Computed values

Formula, Symmetry, Method, NN N–H separation [angstrom], NN C–H separation [angstrom], NN C–N separation [angstrom], NN C–S separation [angstrom], NN Ga–N separation [angstrom], NN Ga–Cl separation [angstrom]
triclinic C8H14ClGaN6S2, "P-1, No. 2", r²SCAN+rVV10, 1.01, 1.09, 1.30, 1.75, 2.05, 2.26